DFT results

[DFT (PBEsol)] monoclinic In2S2Te (#9) (remark: doubtful): ε∞ (isotropic average) = 7.474, isotropically averaged refractive index n(λ → ∞) = 2.734
[vdW-DF-cx] tetragonal InRh2Mg (#123): volume per atom = 15.8 Å^3/atom
[HISS] Ni5PtB6 (Cm): calculated band gap = 0.00 eV
[r2SCAN meta-GGA] Hf2SnN MAX phase (P63/mmc): E_form = -1.09 eV/atom
[HSE06 hybrid DFT] tetragonal AlIrO4 (#109): lowest optical phonon frequency at Γ (imaginary shown as negative) = 192.8 1/cm
[DFT (PBEsol)] monoclinic MgCa3PSbI2 (#6): E_form = -1.27 eV/atom
[GFN1-xTB (tight binding)] rhombohedral Al3GaInP5 (#160): elastic constant C44 = 30.36 GPa, Poisson's ratio from the Hill-averaged bulk and shear moduli = 0.290, Vickers hardness (empirical model) = 5.173 GPa, longitudinal sound velocity vl (polycrystalline) = 6.116 km/s, polycrystalline transverse sound velocity = 3.328 km/s, Debye temperature ΘD from the average sound velocity = 391.1 K
[HSE06+D3] monoclinic HgTeS2 (#12): volume per atom = 25.3 Å^3/atom